formula, case, theory, ¹⁷O isotropic hyperfine coupling constant [MHz], anisotropic ¹⁷O hyperfine coupling constant b (A∥ = a + 2b) [MHz], ¹⁷O CQ [MHz], net spin within the atom's Voronoi cell [electrons]
α-Al₂O₃, "nickel on the aluminum site, charge -2, spin 1/2, about C1 symmetry, nucleus: O with 3 Al at 1.78 to 1.87 Å, 2.37 Å from the atom with the most spin", DD-PBE0 on HSE06 geometries, -3.76, -1.64, 3.12, 0.004